Within r²SCAN, an OsBe7Ge8As16(011) slab (P1) is found to have a specific surface energy of 0.8 J/m^2.
The (100) surface plane of potassium zinc arsenide K2Zn5As4 (Cmcm) was studied in the study of adsorption in HSE06+D4 (starting from r²SCAN's structures) (remark: at this coverage), where its energy change on hydrogen adsorption using the HSE06 hybrid functional with Grimme's D4 dispersion equals 0.43 eV.
Within TDDFT on the F centre (PBE0, in an embedded cluster), Ca2OSe (P4/nmm) is found to have a mean F-band absorption energy E_abs from time-dependent DFT of 2.60 eV, a F-centre excitation energy (lowest band component, TD-DFT) of 2.43 eV and an energy splitting ΔE of the F center's optical absorption band in TDDFT of 0.53 eV.
the molybdenum aluminum carbide MoAl15C8 (P3m1) was studied in r²SCAN, where its V/N equals 13 Å³/atom.
SrZnAsF (P4/nmm) was studied in G₀W₀@r²SCAN (with r²SCAN's spin-orbit coupling added), where its theoretical spin-orbit-corrected G0W0 minimum direct gap equals 1.76 eV and its lowest direct bandgap relative to the fundamental bandgap (one-shot GW with spin-orbit interaction) equals 0.00 eV.
Within the study of adsorption in BEEF-vdW (on RPBE's structures), a V5Ge3C(10-10) slab (P6_3/mcm) (slab: large) is found to have a standard deviation σ_BEEF of the binding energy of adsorbed CO of 0.14 eV.
Within r²SCAN+rVV10, Ag2BeGeS4 (I-4) is found to have a minimum anti-site pair energy of 1.11 eV.
Within RPBE, the (10-11) surface plane of palladium boride Pd7B3 (P6_3mc) is found to have a specific surface energy of 1.2 J/m^2.